First-principles data

Task: estimate the harmonic transition-state theory on r2SCAN+rVV10//rev-vdW-DF2 result for the reaction Ir(EtCp)(chd)* → Ir(cyclo[CH2CHCHCHCHCH])(EtCp)* + H* on Ir(211) precovered with 7.7 CO per nm² (1.82 nm² cell, chd: 1,3-cyclohexadiene) (remark: the same calculation in rev-vdW-DF2 missed its lab check on clean surfaces' barriers; an adsorbate's ring lies on the surface, and has nearly left its metal; may be too fast, as any rise to the separated fragments isn't counted).
Answer: log10 of the forward rate constant in s⁻¹ at 200 °C 9.2, log10 of the forward rate constant in s⁻¹ at 300 °C 9.9 and log10 of the forward rate constant in s⁻¹ at 400 °C 10.3